Calculated properties

Crystal; Space group; Method; Remark; Result
V4FeW3; Im-3m; RPA@PBEsol; doubtful: it includes the strain energy of another functional's geometry; energy of mixing from VW and VFe in the Pm-3m structure -13.74 meV/atom
AgScZr2 intermetallic; P4mm; DFT (r2SCAN); -; "density of states within about 0.2 eV of the Fermi level 1.218 states/eV per atom; mean Fermi velocity 2.258 10⁵ m/s; Drude plasma energy (mean over directions) 3.550 eV; Drude plasma energy (in the basal plane) 3.665 eV; Drude plasma energy (along c) 3.308 eV; resistivity times mean free path, ρλ (mean over directions) 12.44 10⁻¹⁶ Ω m²"
BaIrNiCu; R3m; HSE12+SOC; -; volume 21 Å³ per atom
VIn3O4Cl4; Fmm2; MACE-MPA-0+D3(BJ) (machine-learned potential); -; volume 19 Å³ per atom